Within DD-RSH-CAM, interstitial Ni in 2H-MoSe2 (space group P63/mmc) is found to have a distance between Ni and its nearest neighbor Se in the +2 charge state of 2.52 Å, a distance between Ni and its nearest neighbor Se in the +1 charge state of 2.30 Å and a distance between Ni and its nearest neighbor Se in the 0 charge state of 2.31 Å.
Niᵢ in wurtzite CdSe (space group No. 186) was studied in DD-RSH-CAM, where its distance between Ni and its nearest neighbor Se in the +2 charge state equals 2.66 Å and its distance between Ni and its nearest neighbor Se in the +1 charge state equals 2.39 Å.
Within HSE06, Niᵢ in As₂Se₃ (space group No. 12) is found to have a distance between Ni and its nearest neighbor Se in the +2 charge state of 2.56 Å, a distance between Ni and its nearest neighbor As in the +1 charge state of 2.35 Å and a distance between Ni and its nearest neighbor As in the 0 charge state of 2.24 Å.